| compound | symmetry | system | functional | volume [Å³/atom] |
|---|---|---|---|---|
| GaSe2 | P1, No. 1 | +2.4% axial strain in the [100] direction | DFT-PBEsol | 24 |